Calculated properties

r2SCAN on r2SCAN+rVV10 geometries predicts that a free-standing (010) film of 6 cation layers cut from antipolar orthorhombic (Pbca) Hf0.5Zr0.5O2 (indexed on a 10.0 × 5.2 × 5.1 Å cell, Hf and Zr in alternate planes, with 2 HF taken up on each face per 51 Å² cell) (remark: not checked against measurements; sensitive to the arrangement of H) has an unsigned vacuum potential jump ΔV_vac between opposite faces of 0.08 eV.